Simulation summary

c-[CH(O)CH₂CHCHCHCH]* + O* → c-[CCHCH₂CH(O)CHCH]* + OH* on Ru(101̄5) | harmonic transition-state theory on RPBE//rev-vdW-DF2 | log₁₀(k1/s⁻¹), forward step, per site with θ = 1 for each adsorbed reactant, T = 200 °C -1.0 | log₁₀(k1/s⁻¹), forward step, per site with θ = 1 for each adsorbed reactant, T = 300 °C 1.4 | log₁₀(k1/s⁻¹), forward step, per site with θ = 1 for each adsorbed reactant, T = 400 °C 3.2 | log10 of the reverse reaction rate per site in s⁻¹ at unit coverages and 300 °C 6.4
amorphous In-Ga-Zn oxide (In:Ga:Zn = 2:1:3), O atom (neighbours Zn at 1.96 Å (which has 3 O), Zn at 1.97 Å (4 O), In at 2.20 Å (4 O); 2.6 Å from the defect) at an O vacancy (charge +1; the missing O was bonded to 1 In and 2 Zn; nearest metals Zn at 1.6 Å, In at 2.0 Å, Zn at 2.5 Å, Zn at 3.3 Å and Zn at 3.4 Å) | LAK on r²SCAN geometries (remark: a learned potential made the glass; the structure isn't a minimum in HSE06; it may ionize in a larger cell; this form is never the stable one in HSE06) | s-orbital spin population in the atom's PAW sphere 0.013 electrons | atomic p spin population (PAW sphere) 0.115 electrons
H₂O₂ oxidation of the Ge–Ge linkage of GeH(GeH₃)(OH)-GeH₃ (a molecular model of germanium) in water, 3 further explicit waters, etchant at 1 mol/L, multistep oxidation | ωB97M-V/SMD//B3LYP-D4 (remark: this method missed its lab check; ωB97M-V's barriers for Ge and SiGe are far above those from measured etch rates) | gas-phase electronic contribution to the activation free energy at 25 °C 70.8 kJ mol⁻¹ | contribution of implicit solvation to the free energy of activation at 25 °C 26.8 kJ mol⁻¹ | zero-point component ΔE_ZPE of the Gibbs activation energy at 25 °C 0.0 kJ mol⁻¹ | thermal enthalpy contribution to the Gibbs free energy of activation at 25 °C 0.9 kJ mol⁻¹ | entropic contribution (−TΔS‡) to the Gibbs free energy of activation at 25 °C 51.7 kJ mol⁻¹
Si₄₄N₆₂H₂₆ model of a-SiN:H with 20% hydrogen content, reaction Si-H + HBr → Si-Br + H2 of one molecule with one Si-H bond, at one 1.48 Å bond picked for a low product, with the attacked Si bonded to 1 H and 3 N, and the leaving H to 1 Si | rev-vdW-DF2 on r²SCAN+rVV10 geometries (remark: the same calculation in r2SCAN+rVV10 missed its lab check on reaction energies; the glass is a bond-switching model) | reaction energy (relative to the gas-phase molecule and pristine glass, by-product in the gas phase, negative if exothermic) -1.18 eV
gaseous Al(SiMe3)Cl2, name: dichloro(trimethylsilyl)aluminium | r²SCAN-D4//ωB97X-D3(BJ) (remark: not checked against measurements) | first vertical ionization energy 9.01 eV | ionization energy (adiabatic) 8.25 eV | EA (vertical) 0.31 eV | electron affinity (adiabatic) 1.11 eV | anion VDE 1.99 eV
Ge (Fd-3m) with B on 1.85% of the Ge sites (8.1×10²⁰ cm⁻³), periodic array of neutral dopants, at the undoped r2SCAN lattice, no spin-orbit coupling, conduction band edge taken at L | HSE06 on r²SCAN geometries (remark: this method missed its lab check) | absorption-edge blueshift 0.610 eV | hole optical mass 0.296 mₑ | ωp (unscreened) 1.94 eV
Si(110) surface with its remaining dangling bonds terminated by H, reaction Ge2H6(g) → GeH3* + GeH3* (dissociative adsorption) at two bonded surface atoms (bare Si and bare Si), 1.25 nm² cell | HSE06-D3(BJ)//r²SCAN+rVV10 with a CCSD(T) cluster correction (remark: r2SCAN+rVV10 missed its lab check on barriers) | Ea (relative to the adsorbed state) 0.61 eV | TS energy vs. separated reactants 0.10 eV | Ea,overall (largest energy increase from any state to a later one) 0.61 eV
gas-phase dissociative electron attachment e⁻ + RhCp(C2H4)(CO) → RhCp(C2H4)⁻ + CO | ωB97M-V//ωB97X-D3(BJ) (remark: not checked against measurements; far from the other functionals) | 0 K thermochemical threshold energy 0.88 eV